{"compound": "monoclinic Cu2AsPO7", "space_group": "#8", "method": "r2SCAN+U", "net magnetic moment [μB/atom]": 0.00}
{"compound": "trigonal K3CdNi2F9", "space_group": "#164", "method": "r2SCAN+U", "largest spin moment within a sphere [μB]": 1.74}
{"compound": "tetragonal HfTi2Zn3", "space_group": "#123", "method": "r2SCAN", "shear modulus [GPa]": 56.2, "Young's modulus [GPa]": 146, "Poisson ratio": 0.30, "density [g/cm³]": 8.12, "hydrostatic bulk modulus [GPa]": 119, "universal anisotropy index": 3.1}
{"compound": "orthorhombic La12Ni5Ga", "space_group": "#71", "method": "r2SCAN", "states at the Fermi level per eV per atom of its element (La 5d)": 0.88, "states at the Fermi level per eV per atom of its element (La 4f)": 0.095, "states at the Fermi level per eV per atom of its element (Ni 3d)": 0.24, "states at the Fermi level per eV per atom of its element (Ga 4s)": 0.050, "states at the Fermi level per eV per atom of its element (Ga 4p)": 0.47}